Q: What does SevenNet-l3i5 (machine-learned potential) give for ScCu2GaO4 (P-3m1)?
A: The K_0 is 145 GPa.

Task: estimate the DFT-PBE result for Ga2NP (P3m1).
Answer: K_0 101 GPa

Q: What does SevenNet-l3i5 (machine-learned potential) give for aluminium niobate (AlNbO4) (P2_1)?
A: The K_0 is 202 GPa.

Q: What does PET-OMat-S (machine-learned potential) give for FeNiC2O6 (R-3) (remark: not the ground state)?
A: The K_0 is 114 GPa.

Q: What does SevenNet-l3i5 (machine-learned potential) give for InCuO (C2/m)?
A: The K_0 is 60 GPa.

Q: What does Stillinger-Weber (force field) give for ordered Cd0.125Hg0.25Zn0.625Te (Pm)?
A: The K_0 is 50 GPa.

Task: estimate the SevenNet-0 (machine-learned potential) result for NiZnTe2 (R3m).
Answer: K_0 42 GPa

Task: estimate the PET-OMat-S (machine-learned potential) result for TlBiO3 (Pm-3m).
Answer: K_0 96 GPa